First-principles data

cubic Ni3Si (trinickel silicide) [Pm-3m, #221], neutral Ni monovacancy (VNi) | r2SCAN with the RPA's correction | Ni vacancy formation energy with RPA correction: 1.45 eV
tetragonal NiMgO2 [P4/mmm, #123], neutral Ni monovacancy (VNi) | r2SCAN+U with the RPA's correction | Ni vacancy formation energy with RPA correction: 3.27 eV